| Formula | Symmetry | Case | Method | Remark | Result |
|---|---|---|---|---|---|
| Nb2Hf2C3 | R-3m | (0001) slab, slab: large | RPBE | - | adsorption energy of CO by RPBE -2.17 eV |
| Sn3Se | Pmm2 | (010) slab | RPBE | relaxed again to a volume 9% larger than its try's | adsorption energy of CO by RPBE -0.01 eV; adsorption energy of COOH by RPBE -0.10 eV; adsorption energy of CO less that of COOH by RPBE 0.08 eV |
| BiCdCs | P4/nmm | (001) slab | RPBE | relaxed again to a c axis 7% longer than its try's | adsorption energy of CO by RPBE -0.10 eV; adsorption energy of COOH by RPBE 0.30 eV; adsorption energy of CO less that of COOH by RPBE -0.40 eV |
| Ni3Fe5 | Cmmm | (221) slab | RPBE | - | adsorption energy of CO by RPBE -1.56 eV; adsorption energy of COOH by RPBE -0.82 eV; adsorption energy of CO less that of COOH by RPBE -0.74 eV |
| Ni2Zn3Si | Fd-3m | (100) surface | RPBE | - | adsorption energy of CO by RPBE -1.11 eV |
| Pd3Se4 | C2/m | (001) slab | RPBE | - | adsorption energy of CO by RPBE -0.01 eV; adsorption energy of COOH by RPBE 0.10 eV; adsorption energy of CO less that of COOH by RPBE -0.12 eV |
| zinc-blende gallium antimonide | - | (110) slab | RPBE | relaxed again to a volume 9% larger than its try's | adsorption energy of CO by RPBE -0.10 eV; adsorption energy of COOH by RPBE 0.35 eV; adsorption energy of CO less that of COOH by RPBE -0.45 eV |
| half-Heusler SnIrTi | - | (110) slab, slab: large | RPBE | - | adsorption energy of CO by RPBE -1.773 eV |